{"compound": "rock salt YN", "space_group": "Fm-3m", "system": "(001) plane strained biaxially by +1.5%, remaining dimensions unchanged", "method": "PBEsol", "remark": "without LO-TO splitting", "highest Γ-point phonon frequency [1/cm]": 212}